With PBEsol, we obtain for CaAg₂GaS₄ (space group I4̄2m) an E_form of -0.79 eV/atom.
Calculations on LaY₃HfZr₃O₁₄ (space group R3̄m) with SevenNet-0 (machine-learned potential) yield a modulus of rigidity (Hill average) of 79.96 GPa, an aggregate Young's modulus Y (VRH) of 205.8 GPa, an elastic tensor component C11 of 265.4 GPa, an elastic tensor component C12 of 109.2 GPa, an elastic tensor component C13 of 109.8 GPa and an elastic tensor component C33 of 259.6 GPa.
Calculations on Nb₆MnAl (space group Pm3̄) with PBEsol yield a lattice parameter a of 5.081 Å.
Calculations on BaBi₂As (space group C2/m) with GAM (remark: doubtful: it includes the strain energy of another functional's geometry) yield an E_form of -0.25 eV/atom.
Calculations on ScMo₂Al₄ (space group I4/mmm) with PET-OMAD-S (machine-learned potential) yield a lowest zone-centre optic mode frequency (negative when imaginary) of 141.3 1/cm.
Calculations on a sheet of BiSeBr with PBEsol (remark: doubtful) yield an ionisation energy of 6.17 eV.
With vdW-DF3-opt2, we obtain for Br_F (3-fold site) in KCd₂F₅ (space group Immm) (substitution level 1/20) (remark: doubtful: it includes the strain energy of another functional's geometry) a substitution energy E_sub of 2.72 eV.
Calculations on Ti_W in W₂RhCo (space group I4/mmm) (substitution level 1/16) with r²SCAN yield a lattice parameter a of 3.801 Å, a length of lattice vector c of 7.633 Å, an average distance from the dopant site to its 12 nearest neighbors of 2.704 Å and a change in cell volume per atom of -0.041 %.
Calculations on GeSiC₃ (space group Imm2) with LDA yield a D(E) averaged from about 0.4 eV below to about 0.4 eV above E_F of 0.097 states/eV per atom.
With WC, we obtain for Hᵢ⁰ in vacancy-ordered double perovskite rubidium hexachlorohafnate (periodic cell with 36 atoms) a net spin magnetization integrated over the cell of 0.995 μB and a maximum spin magnetic moment on a single atom of 0.295 μB.
With HSE06, we obtain for the (001) surface of La2NiS (space group Cmcm) (8.2 Å film) (remark: doubtful: it includes the strain energy of another functional's geometry) a surface energy per unit area of 0.99 J m-2.
With HISS, we obtain for sodalite-type Mg₄P₆N₁₂S a theoretical width of the largest electronic gap close to E_F of 7.122 eV and a theoretical energy gap between occupied and unoccupied states of 7.122 eV.
With PBEsol, we obtain for S_P (site 1 of 3) in Al₂B₆N₅P₃ (space group P3m1) (16.7% S-doped) (remark: doubtful) a net spin magnetization integrated over the cell of 0.169 μB and a maximum spin magnetic moment on a single atom of 0.018 μB.
With r²SCAN, we obtain for Vac_Pd⁰ (site 3 of 5) in VCrPd₁₄ (space group P4/mmm) (periodic cell with 32 atoms) a D(E) averaged from about 0.4 eV below to about 0.4 eV above E_F of 1.200 states/eV per atom, a DOS spin polarization near E_F of 31.64 % and a maximum spin magnetic moment on a single atom of 3.420 μB.
With PBEsol, we obtain for Pdᵢ⁰ in HfPd₅Zn (space group P4/mmm) (periodic cell with 28 atoms) a D(E) averaged from about 0.4 eV below to about 0.4 eV above E_F of 0.568 states/eV per atom.
Calculations on the (100) surface of Cs2SnBrI3 (space group Immm) (5.8 Å film) with PBEsol (remark: doubtful: the k-mesh, or the interpolation on it, may be too coarse) yield a surface energy per unit area of 0.07 J m-2.
Calculations on K4BeAs2 (space group R-3m) with r²SCAN yield a lattice parameter a of 5.674 Å and a length of lattice vector c of 25.86 Å. Experimentally, it has a = 5.681, c = 25.8 Å.
Calculations on Co_Ga⁰ (site 3 of 3) in Fe₃Co₂Ga₃ (space group R3m) (periodic cell with 48 atoms) with PBEsol (remark: doubtful) yield a D(E) averaged from about 0.4 eV below to about 0.4 eV above E_F of 0.876 states/eV per atom, a DOS spin polarization near E_F of -7.06 %, a net spin magnetization integrated over the cell of 4.537 μB and a maximum spin magnetic moment on a single atom of 2.609 μB.
With PBEsol+DMFT, we obtain for a (10-10) film of Ca3MnGa3Ge2 (about 12 Å thick (on the ordered crystal's own axes)) a long-time d-shell moment in the paramagnet (maximum over sites) of 3.222 μB and a maximum equal-time d-shell moment of 3.401 μB.
Calculations on Ga₁₂Al₆O₂N₁₃As₃ (space group Cm) (pair in the close arrangement) with LDA (remark: doubtful: it includes the strain energy of another functional's geometry) yield a pair interaction energy (negative = attractive) of -0.997 eV.
With BEEF-vdW, we obtain for a ZrCo₄P₂(001) slab (space group P4₂/mnm) (8.7 Å thick film) (remark: doubtful: it includes the strain energy of another functional's geometry) a surface energy per unit area of 2.35 J m-2.
Calculations on Sn_Cd⁰ in PbCdSn₂Se₄ (space group P2/m) (32-atom supercell, referenced to the pure elements) with HSE06 (remark: doubtful: it includes the strain energy of another functional's geometry) yield an E_form of 0.30 eV.
Calculations on Cl_C in Nb₂CN (space group P6̄m2) (substitution level 1/8) with HSE06 yield a substitution energy E_sub of 2.95 eV.
Calculations on Ni_P⁰ (9-fold site) in ScNi₆P₄ (space group P6̄m2) (33-atom supercell, referenced to the pure elements) with r²SCAN (remark: doubtful: it includes the strain energy of another functional's geometry) yield an E_form of 2.45 eV.
Calculations on Si_Sb in Ti₂FePtSb₂ (space group Fdd2) (substitution level 1/8) with TPSSh (remark: doubtful: the k-mesh, or the interpolation on it, may be too coarse) yield a theoretical width of the largest electronic gap close to E_F of 0.389 eV and a maximum spin magnetic moment on a single atom of 1.151 μB.
With PET-OMat-S+D3(BJ) (machine-learned potential), we obtain for MgCd₄S₃Te₂ (space group I4̄m2) a bulk modulus of 50 GPa.
With HISS, we obtain for the (010) surface of Pb4O2SBr2 (space group C2/m) (4.1 Å film) (remark: doubtful: it includes the strain energy of another functional's geometry) a surface energy per unit area of 0.24 J m-2.
Calculations on Ge_Ni in L12 MnNi₃ (space group Pm3̄m) (substitution level 1/24) with r²SCAN yield a substitution energy E_sub of -0.56 eV.
With GAM, we obtain for the (110) surface of HfTiSe4 (space group Imma) (5.2 Å film) (remark: doubtful: it includes the strain energy of another functional's geometry) a surface energy per unit area of 0.19 J m-2.
With r²SCAN, we obtain for S substituting for Se (next to 5 Ag and 1 Te) in Ag4TeSe5 (space group I4/m) (1 in 15) a D(E) averaged from about 0.4 eV below to about 0.4 eV above E_F of 0.459 states/eV per atom.
Calculations on S_Se⁰ in a sheet of ordered PtS₁.₅Se₀.₅ (periodic cell with 36 atoms) with WC (remark: doubtful) yield an ionisation energy of 6.09 eV.
Calculations on a Sc₃RhCo₂Ge₃(010) slab (space group Amm2) (5.5 Å thick film) with r²SCAN yield a ⟨d_NN⟩ of 2.527 Å, a film thickness measured between the outermost atomic centers of 4.446 Å and a minimum atomic pair distance r_min of 2.421 Å.